{"compound": "tetragonal Na₂SrCaSb₂", "space_group": "No. 115", "system": "SL with (m, n) = (1, 1)", "method": "hybrid DFT (HSE06)", "remark": "doubtful", "hole mass (harmonic mean over directions) [m_e]": 2.694}
{"compound": "trigonal Ti₆HfAl", "space_group": "No. 164", "system": "SL with (m, n) = (2, 2)", "method": "vdW-DF3-opt1", "density of states within about 0.4 eV of the Fermi level [states/eV per atom]": 1.202}
{"compound": "monoclinic PbSi₅", "space_group": "No. 11", "method": "DFT-PBEsol", "volume [Å³ per atom]": 22.7}
{"compound": "trigonal NaCuMnTe₂", "space_group": "No. 156", "method": "hybrid DFT (HSE06)", "lattice constant a [Å]": 4.436, "lattice constant c [Å]": 7.737, "density [g/cm³]": 4.996, "mean distance to the nearest neighbour [Å]": 2.795, "mean distance from Te to its 4 nearest neighbours [Å]": 2.743}
{"compound": "orthorhombic CsTlNiSe₂", "space_group": "No. 44", "method": "PBEsol+DMFT", "largest lasting moment of a d shell in the paramagnet [μB]": 0.035, "largest instantaneous moment of a d shell [μB]": 0.967}
{"compound": "rhombohedral Mo₂Ni₃Pt₃", "space_group": "No. 166", "system": "SL with (m, n) = (2, 2)", "method": "EAM (force field)", "volume [Å³ per atom]": 13.7}
{"compound": "orthorhombic CdNiSn₂N₄", "space_group": "No. 17", "system": "SL with (m, n) = (2, 2)", "method": "DFT (r2SCAN)", "density [g/cm³]": 6.677, "mean distance to the nearest neighbour [Å]": 2.080, "lattice constant a [Å]": 4.864, "lattice constant b [Å]": 9.543, "lattice constant c [Å]": 4.977, "mean distance from Ni to its 4 nearest neighbours [Å]": 2.055}
{"compound": "tetragonal BeAlGaTe₄", "space_group": "No. 82", "system": "SL with (m, n) = (1, 1)", "method": "DFT-PBEsol", "electron effective mass [electron masses]": 0.33}
{"compound": "VPdPt", "space_group": "Pmmn", "system": "2 + 2 superlattice", "method": "vdW-DF3-opt2", "density of states within about 0.4 eV of the Fermi level [states/eV per atom]": 0.792}
{"compound": "trigonal Mg₂ZnAs₂", "space_group": "No. 156", "method": "PET-OMat-S (machine-learned potential)", "volume [Å³ per atom]": 20.6}
{"compound": "monoclinic Cs₂SnGeCl₂Br₄", "space_group": "No. 8", "system": "SL with (m, n) = (1, 1)", "method": "DFT-PBEsol", "hole mass (harmonic mean over directions) [m_e]": 0.053}
{"compound": "trigonal dititanium carbide (Ti₂C)", "space_group": "No. 164", "method": "hybrid DFT (HSE06)", "volume [Å³ per atom]": 13.1}